DFT results

Q: What does OFR2 give for TiTaAl2 (P4/mmm)?
A: The formation enthalpy is -0.3 eV atom⁻¹.

Q: What does a learned potential, on slabs that it relaxed and DFT didn't give for the titanium boride TiB (Cmcm, No. 63)?
A: The area-weighted surface energy of the Wulff shape (MLIP-relaxed slabs, no DFT relaxation) is 3.04 J/m^2, the area fraction of the dominant facet family in the Wulff shape (MLIP-relaxed slabs, no DFT relaxation) is 46 %, the flatness of the Wulff polyhedron based on surface slabs relaxed only with a machine-learned force field is 1.22, the equilibrium crystal shape (ECS) elongation from MLFF-relaxed slabs without DFT relaxation is 1.01 and the equilibrium morphology sphericity (slabs optimised by ML potential, not by DFT) is 0.92.

Task: estimate the r2SCAN+rVV10 result for Li2PtSb (F-43m).
Answer: bulk modulus B0 92 GPa

Q: What does DFT (r2SCAN) give for the lithium magnesium aluminum oxide LiMgAlO3 (P3112, No. 151)?
A: The magnetization M is 0.0 Bohr magnetons per atom.

Q: What does DFT (r2SCAN) give for the Sc4SeS2 (10-14) surface (R-3m, No. 166)?
A: The electron work function is 2.7 eV.

Task: estimate the DFT (r2SCAN) result for the tantalum tungsten rhenium boride Ta4WReB4 (P4/m, No. 83).
Answer: formation enthalpy -0.8 eV atom⁻¹

Task: estimate the r2SCAN+rVV10 result for LaReO4(CO3) (Iba2).
Answer: bulk modulus B0 44 GPa

Q: What does DFT (r2SCAN) give for YZrMnAl3 intermetallic (P63mc, No. 186)?
A: The cell volume per atom is 19 Å³ per atom.